Computed values

product complex of the gas-phase protolysis Ru(EtCp)2 + HCl → Ru(EtCp)Cl + EtCpH, singlet; EtCpH: 1-ethylcyclopentadiene | ωB97X-D3(BJ) | H-C distance (bond that the reaction forms) 1.09 Å | H-C Mayer bond order (bond that the reaction forms) 0.94
amorphous SiBCN (hydrogen content 8 at.%, cell composition Si28B24N54C8H10), one He atom, at the bottleneck of one simulation cell, in a ring of 3 Si, 4 B, 1 C and 6 N atoms, centered 1.46 Å from the nearest atom of the unperturbed glass, shortest contact He–H 1.74 Å | r2SCAN+rVV10 (remark: not checked against measurements; the glass is a bond-switching model) | barrier to permeation (highest point of the easiest path through the glass, relative to the free gas) 0.45 eV | barrier to diffusion (highest point of the easiest path through the glass, relative to the lowest site) 0.49 eV | zero-point correction to the barrier to permeation 0.05 eV
V_O with added H near the a-SiO2/a-InGaZnO4 interface (model 2), 5.7 Å into the a-SiO2 from interface 2 | TASK (remark: one site in one model; one charge is only metastable; the same calculation in HSE06 missed its lab check) | transition level above valence band of amorphous InGaZnO4 (+1/0) 3.46 eV | transition level above valence band of amorphous InGaZnO4 (+1/-1) 3.25 eV | transition level above valence band of amorphous InGaZnO4 (0/-1) 3.04 eV
the gas-phase ion-pair formation e⁻ + TeMe2 → TeMe⁻ + CH3⁺ + e⁻ | ωB97M-V//ωB97X-D3(BJ) (remark: not checked against measurements) | thermochemical threshold energy at 0 K 10.31 eV
underdense amorphous InGaZnO4 of density 5.53 g/cm³, Zn atom (bonded to 4 O at 1.92 to 2.04 Å), melt-quench model no. 2, without defects | r2SCAN with semicore states (remark: such values missed their lab check; a learned potential made the glass) | quadrupole coupling C_Q of ⁶⁷Zn 17.6 MHz
single Hf adatom on a free-standing pristine 1H-MoSe2 monolayer, initial adsorption site, periodic layer of 81 atoms per supercell | r2SCAN+rVV10 | highest filled level relative to the vacuum (on the atom's side) -4.17 eV | lowest empty level relative to the vacuum (on the atom's side) -3.82 eV
a-Al2O3 (7.2 OH/nm²), reaction SiMe3Cl → SiC3H9* + Cl* (SiMe3Cl = chlorotrimethylsilane), 1.11 nm² periodic slab model | rev-vdW-DF2//r2SCAN+rVV10 (remark: not checked against measurements; one patch of a glass that a learned potential made; the slab has a lower form) | reaction energy (from the separated reactants to the adsorbed products) -0.77 eV
Si(111) with one H on each top Si atom, etch step (*Si)GeH3 + HF(g) → *SiH + GeH3F(g) (HF breaking the last Ge-Si back bond), in-plane supercell area: 1.15 nm2 | ωB97M-V//r2SCAN+rVV10 (remark: not checked against measurements) | adsorption energy before reaction (negative if bound) -0.13 eV | reaction energy (from the separated reactants to the separated products) -0.02 eV | reaction energy (from the separated reactants to the adsorbed products, before desorption) -0.16 eV | desorption energy of the gaseous product 0.14 eV
a-SiO2 (4.1 OH/nm²), reaction O-H* + Ru(tmm)(CO)3 → O-Ru(CO)3(tmm·H)* (Ru(tmm)(CO)3 = tricarbonyl(trimethylenemethane)ruthenium) at a full inhibitor layer of pivalic acid (bound by tBuCOOH + OH* → C5H9O2* + H2O; 2.8 per nm²), less one molecule per cell,, 1.45 nm² periodic slab model | optB88-vdW//r2SCAN+rVV10 (remark: not checked against measurements; one patch of a glass that a learned potential made; the slab has a lower form) | reaction energy (from the separated reactants to the adsorbed products) -0.73 eV
perovskite BaTiO3 with 1 Ti vacancy and 2 O vacancies in 8 formula units, lowest arrangement found, stress-free, space group Cm, pseudocubic axes a ≤ b ≤ c, single domain at 0 K and fixed strain | PBEsol (remark: the same calculation in r2SCAN+rVV10 missed its lab check; the cell is polar, so this may be a frozen ferroelectric's response) | lowest principal static permittivity 38.8 | middle principal static permittivity 74.1 | highest principal static permittivity 102
polar orthorhombic Pca2₁ ZrO2 with Al on an Zr site paired with a vacant O site at the 180° domain wall on (010), wall: tetragonal pattern retained and polar layers in register, charge: +1, defect positions: (0, 0, 0) and (-0.25, -0.25, 0.25) in nonpolar parent cell, site: O (CN 3), wall area per complex: 54 Å² | PBEsol on r2SCAN+rVV10 geometries (remark: not checked against measurements; uncorrected for its images' field, which can attract the wall) | size of its energy difference between the two domains 0.101 eV
bilayer of α-In2Se3 (fourfold side down) on α-In2Se3 (fourfold side up) midway between AcBbA BcCaB and AcBbA CaAbC stacking, 1 GPa pressure applied perpendicular to the layers, first letter is the lowest site, anion sites in capitals | LDA (remark: not checked against measurements; a layer's own planes slip at some shifts, so it may keep its form only by symmetry) | energy (enthalpy) relative to AcBbA BcCaB stacking 34.18 meV per unit cell | interlayer spacing between the facing atomic planes 2.877 Å
amorphous In-Ga-Zn-O (In:Ga:Zn = 1:3:6), In atom (neighbours O at 2.02, 2.03, 2.08 and 2.12 Å; nearest metal Zn at 3.11 Å; 2.03 Å from the defect) at an O vacancy (charge +1; the missing O was bonded to 1 In, 1 Ga and 2 Zn; nearest metals Ga at 1.8 Å, In at 2.0 Å, Zn at 2.1 Å, Zn at 2.1 Å and Zn at 3.5 Å) | HSE06 on r2SCAN geometries (remark: not checked against measurements; a learned potential made the glass; this method's Ga and In couplings were 30 to 70% too small in two measured radicals; the isotropic part lacks core polarization; this form is never the stable one in HSE06) | isotropic ¹¹⁵In hyperfine coupling 302 MHz | principal ¹¹⁵In hyperfine value (smallest in size) 281 MHz | principal ¹¹⁵In hyperfine value (middle in size) 282 MHz | principal ¹¹⁵In hyperfine value (largest in size) 341 MHz
the reaction dmap* → CH3N(CH3)CH2C(CH3)O* + H* on Cu(111), dmap: 1-dimethylamino-2-propoxide | rev-vdW-DF2 | C-H distance in the transition state (breaking bond) 1.68 Å | magnitude of the transition state's imaginary frequency (rigid slab) 711 cm-1 | net Bader charge on the adsorbate in the transition state -0.44 e | zero-point correction to the forward barrier -0.21 eV
4H-carborundum, native silicon interstitial, 4H polytype, charge -2, on the Si site with 4 C at 1.88 to 1.89 Å, atom: C with 4 Si at 1.78 to 1.92 Å, 1.9 Å from the defect | r2SCAN ΔSCF (remark: such values missed their lab check) | core-level C 1s binding-energy shift (relative to the same site in the perfect crystal) -1.51 eV | core-level C 1s binding-energy shift (relative to the mean over C's sites in the perfect crystal) -1.49 eV | initial-state part of the C 1s shift (relative to the same site in the perfect crystal) -1.22 eV | final-state (screening) part of the C 1s shift (relative to the same site in the perfect crystal) -0.29 eV
tetragonal (P42/nmc) ZrO2 with Ba on 3.12% of the cation sites and compensating vacancies on 1.56% of the O sites, clamped to the polar phase's (111) plane at -3% biaxial strain, in its own lowest orientation, one quasi-random Zr31BaO63 cell | LDA (remark: not checked against measurements; the tetragonal cell is distorted, and is tetragonal only on average) | shortest edge of the pseudocubic cell 5.075 Å | middle edge of the pseudocubic cell 5.083 Å | longest edge of the pseudocubic cell 5.200 Å
nickel monoaluminide [Pm-3m, No. 221], aluminum-site argon | PBEsol (remark: not checked against measurements) | formation energy relative to that of Ar's most stable site (extreme Ni-rich limit, where a native defect costs no energy) 0.00 eV | formation energy relative to that of Ar's most stable site (extreme Al-rich limit, where a native defect costs no energy) 0.94 eV | formation energy relative to that of Ar's most stable site (chemical potentials midway between their two extremes) 0.00 eV
zircon-type ZrSiO4, vacancy on the zirconium sublattice, charge +1, spin 1/2, about C1 symmetry, nucleus: Si with 4 O at 1.60 to 1.70 Å, 1.7 Å from the atom with the most spin | r2SCAN on HSE06 geometries (remark: the state is in doubt) | net spin on the atom (in its Voronoi cell) -0.009 electrons
the gas-phase dissociation AlMe(NEt2) → Al(NEt2) + CH3 | r2SCAN-D4//ωB97X-D3(BJ) (remark: not checked against measurements) | bond dissociation energy at 0 K 1.76 eV
amorphous HfO2 with 6.7 F per nm², surface Hf atom (bonded to 5 O and F; 3.2 Å below the surface's top heavy atom; one of 2 alike) | HSE06 ΔSCF on r2SCAN+rVV10 geometries (remark: its lab check passed, but had no case like this; one small patch, and a learned potential made the glass; the surface is metastable, as it has a lower form; less sure for a transition metal in a compound) | core-level Hf 4f7/2 binding-energy shift (relative to the substrate's own line) 0.67 eV
pair of neutral Cu and Zr atoms in vacuum, zero of energy at infinitely separated atoms, lowest electronic state obtained | scalar-relativistic PBE0 (remark: not checked against measurements) | interaction energy (0.6 Å apart) 1019.7 eV | interaction energy (0.7 Å apart) 551.4 eV | interaction energy (0.8 Å apart) 312.4 eV | interaction energy (0.9 Å apart) 185.7 eV | interaction energy (1 Å apart) 114.2 eV | interaction energy (1.1 Å apart) 71.19 eV
monoclinic ZrO2 [P21/c], interstitial Zr, charge +1, spin 1/2, about C1 symmetry, nucleus: O with 4 Zr at 2.13 to 2.26 Å, 4.7 Å from the atom with the most spin | HSE06 | principal ¹⁷O hyperfine value (smallest in size) -2.95 MHz | principal ¹⁷O hyperfine value (middle in size) -3.59 MHz | principal ¹⁷O hyperfine value (largest in size) -10.1 MHz | core-polarization part of the isotropic ¹⁷O hyperfine coupling 1.17 MHz
a 5-atom Cu cluster on Ag(111), unreacted with the surface | RPBE (remark: the same calculation in r2SCAN+rVV10 missed its lab check) | energy of the heaped or upright form less the flat-lying form 0.08 eV
silylation channel of the gas-phase MoCl4 + SiH4 reaction leading to Mo(SiH3)Cl3 + HCl | CCSD(T)//ωB97X-D3(BJ) (remark: not checked against measurements; its basis overbinds saddles with such heavy atoms, so the barrier is probably too low) | activation enthalpy at 298 K (from separated reactants, triplet path) 130.5 kJ/mol
am-In2O3, O atom (bonded to 3 In; 3.37 Å from the defect) at an O vacancy holding two H (charge 0; as two H on metals; the missing O was bonded to 4 In; nearest metals In at 2.0 Å, In at 2.1 Å, In at 2.9 Å, In at 3.2 Å and In at 3.6 Å) | r2SCAN (remark: such values missed their lab check; a learned potential made the glass; the structure isn't a minimum in HSE06) | quadrupole coupling C_Q of ¹⁷O 6.01 MHz | field-gradient asymmetry η 0.27
GaCl3 adsorbed on a bare TiSi2 (C54) (001) slab, coverage 0.64 per nm², reacted: split into Ga (on Si) and 3 × Cl (on Ti), 3 Ga-Cl bonds opened | rev-vdW-DF2 (remark: not checked against measurements; the thin slab distorts; counts from the monomer, though the vapour can be largely dimers; the surface is metastable, as it has a lower form; other products may be lower) | reactive adsorption energy from the gas (negative if exothermic) -4.46 eV
an extra Na atom in amorphous TiSi, relaxed from the largest voids, mean over sites | PBEsol on r2SCAN geometries (remark: the same calculation in r2SCAN missed its lab check; a learned potential made the glass; single hops understate the barrier to diffusion) | barrier of the easiest single hop 1.53 eV | solution energy at the easiest hop's saddle (against bulk Na) 3.55 eV
gas-phase reaction Ni(guan)2 → Ni(guan) + guan, guan: N,N'-diisopropyl-2-dimethylamidoguanidinato | ωB97M-V//PBE0-D3(BJ) (remark: not checked against measurements; a ground state's spin is unsure) | bond dissociation enthalpy at 298 K 360.0 kJ/mol | Gibbs energy of reaction at 298 K and 1 bar 284 kJ/mol | Gibbs energy of reaction at 500 K and 1 bar 233 kJ/mol | Gibbs energy of reaction at 700 K and 1 bar 183 kJ/mol
isolated slab with 6 metal-atom layers built from bulk ferroelectric Pca21 Hf0.5Zr0.5O2 in the (001) orientation, polar axis along c, alternating Hf/Zr layers, 1 OH⁻ added to the positive face and 1 H⁺ to the negative face per 1×2 cell (53 Å²) | r2SCAN+rVV10 (remark: not checked against measurements) | effective coordination number in cation layer 1 (counted from the polarization's positive face) 5.2 | effective coordination number in cation layer 2 (counted from the polarization's positive face) 6.8 | effective coordination number in cation layer 3 (counted from the polarization's positive face) 6.4 | effective coordination number in cation layer 4 (counted from the polarization's positive face) 6.7 | effective coordination number in cation layer 5 (counted from the polarization's positive face) 6.6 | effective coordination number in cation layer 6 (counted from the polarization's positive face) 5.4
aqueous conversion of [Zn(CH4N2S)(H2O)5]²⁺ (octahedral, singlet, ligand bound by 1 S) to [Zn(CH4N2S)(H2O)3]²⁺ (tetrahedral, singlet, ligand bound by 1 S), balanced by liquid water; ligand, in any protonation state: thiourea | LC-ωPBE-D3(BJ)/SMD//B3LYP-D4 with no outer waters (remark: not checked against measurements) | standard Gibbs energy change at 25 °C -1.2 kJ/mol
a-TiO2 (4.1 OH/nm²), reaction aniline → aniline* (which only swaps a proton with the surface), 1.46 nm² periodic slab model | ωB97M-V//r2SCAN+rVV10 (remark: r2SCAN+rVV10 missed its lab check on barriers; one patch of a glass that a learned potential made; the saddle may be that of another motion; the step only swaps a proton, and leaves the molecule whole) | activation barrier (from the adsorbed state) 1.32 eV | transition-state energy (relative to the separated reactants) -0.05 eV
(0001)-oriented wurtzite AlN between short-circuited nitrogen-terminated TiN(111) electrodes, 8 cation layers thick, rock-salt TiN strained to match the film, abrupt interfaces, single domain | r2SCAN+rVV10 (remark: not checked against measurements; an electrode reconstructed; sensitive to the k-mesh) | electric displacement field in the film's middle 137.2 μC/cm²